First-principles data

With r2SCAN, we obtain for an In atom (bonded to 5 O; 3.61 Å from the defect) at an O vacancy holding one H (charge -1; as H on metal; the missing O was bonded to 1 In, 1 Ga and 1 Zn; nearest metals In at 1.7 Å, Ga at 1.8 Å, Zn at 2.1 Å, Zn at 2.8 Å and Ga at 3.1 Å) in amorphous phase of InGaZnO4 (3 K/ps quench) (remark: not checked against measurements; a learned potential made the glass; metals trap two of the electrons, and in HSE06 such forms are almost never as stable as charge +1; without the cell's charged background, about 0.2 eV higher per unit of positive charge; with the core hole its sign may differ) a ΔEB(In 1s, initial state) with respect to the pristine-film In average of -0.10 eV and an initial-state indium 1s core-electron binding energy minus that of the same atom without the defect of -0.05 eV.